Calculated properties

CoTl2GeO6 (space group R3, #146), In at the Ge position (InGe), 1 out of 4 by N12 => average DOS within approximately ±0.4 eV of the Fermi level 0.390 states/eV per atom, spin polarization near the Fermi level -40.75 %, total spin magnetic moment of the cell 11.48 μ_B, maximum local spin moment 2.538 μ_B